Computed values

trigonal AlBN2 (space group P3m1, trigonal), -1.5% uniaxial strain along [1-100] by GW (G₀W₀@PBE) => calculated lowest direct band-gap energy E_dir 6.669 eV
trigonal IrNi (space group P-3m1, trigonal) by PET-OMat-S (machine-learned potential) => V/N 13.0 Å^3/atom